Calculated properties

At the GGA-PBEsol level, tetragonal Tl₂BaCl₄ [I4/mmm] shows a magnetization M of 0.00 μB/atom.

At the r2SCAN+rVV10 level, hexagonal Na₃Ra₂BaP₃ [P6₃/mcm] shows a magnetization M of 0.00 μB/atom.

According to r2SCAN+rVV10, rhombohedral Tl₂NiMn₂O₆ [R3̄] (remark: the magnetic order is undecided) has a magnetization M of 0.36 μB/atom.

According to r²SCAN, Y3ScH4 [Fm-3m] has a magnetization M of 0.00 μB/atom.